Computed values

Calculations on the C(Si)-B(Si) associate in 4H-SiC (4H polytype, charge +1, on the Si site with 4 C at 1.88 to 1.89 Å, atom: B with 3 C at 1.63 Å, part of the defect) with r2SCAN ΔSCF (remark: such values missed their lab check, which had only other elements) yield a B 1s core-level shift with respect to B_Si in the -1 charge state of 1.15 eV, an initial-state contribution to the B 1s core-level shift relative to substitutional B on the Si site in charge state -1 of 1.12 eV and a B 1s XPS shift due to final-state effects (referenced to boron substituting for silicon in the -1 charge state) of 0.03 eV.
With DD-PBE0 on HSE06 geometries, we obtain for Sc on Al's site next to a vacancy of Al in wurtzite AlN (space group P63mc) (charge -1, spin 1, about Cs symmetry) a net unpaired spin on all aluminum atoms combined of 0.01 electrons, a net unpaired spin on all nitrogen atoms combined of 1.98 electrons and a net unpaired spin on all scandium atoms combined of 0.00 electrons.
Calculations on Ir(C2H4) adsorbed on the Ir(100) surface with optB88-vdW//rev-vdW-DF2 (remark: the same calculation in rev-vdW-DF2 missed its lab check) yield an E_form (ref. Ir(s), CH4(g), H2(g)) of 1.19 eV.
With LAK on r2SCAN geometries, we obtain for Zn2SnO4 (P4122) doped to 1.5×10²¹ cm⁻³ with W on the Sn sublattice (12.5% of sites) (periodic array of neutral dopants, at the undoped r2SCAN lattice, no spin-orbit coupling) (remark: the same calculation in HSE06 missed its lab check; the band is ill-defined, so it's taken as rigid; dopant states pin the Fermi level, so the carrier count is an estimate) a Fermi level position with respect to the valence band edge (EF − Ev) of 2.712 eV and an upward shift of the absorption onset energy of 0.443 eV.
Calculations on the Mg(Si)-Mg(Si) associate in alpha-quartz SiO2 (space group #154) (charge -1, spin 1/2, about C1 symmetry) with PBEsol on HSE06 geometries yield a net unpaired spin on all magnesium atoms combined of 0.00 electrons, a net unpaired spin on all oxygen atoms combined of 0.99 electrons and a net unpaired spin on all silicon atoms combined of 0.01 electrons.
Calculations on an O atom (bonded to 2 Ga and 1 Zn at 1.82 to 1.97 Å) in amorphous Ga-Zn mixed oxide with a molar Ga-to-Zn ratio of 1:1 (defect-free, quenched sample 6) with r2SCAN (remark: such values missed their lab check; a learned potential made the glass) yield a C_Q(¹⁷O) of 4.53 MHz and an asymmetry parameter η of the electric field gradient tensor of 0.74.
With RPBE//rev-vdW-DF2, we obtain for RhCl3 adsorbed on Si-terminated MnP-type RhSi(011) (axes b < a < c) precovered with 7.6 CH3 per nm² (1.58 nm² cell) (remark: the same calculation in rev-vdW-DF2 missed its lab check on clean surfaces; the layer rearranges into a higher form than its reference, and a lower one may exist; the search may have missed a lower arrangement of the layer) an energy of adsorption (negative = exothermic) of 0.16 eV.
Calculations on the O(i)-Ti(Hf) associate in HfO2 (space group #29) (charge +1, spin 1/2, about C1 symmetry, nucleus: O with 1 O at 1.31 Å, 1 Ti at 2.05 Å and 1 Hf at 2.25 Å, part of the defect, 1.31 Å from the atom with the most spin) with r2SCAN on HSE06 geometries (remark: this charge is never the stable one; the electron may be partly the host's own; in a test radical the isotropic part was over 25% off the all-electron value) yield an isotropic part of the ¹⁷O hyperfine tensor of -46.2 MHz and an anisotropic ¹⁷O hyperfine coupling constant b (A∥ = a + 2b) of -63.0 MHz.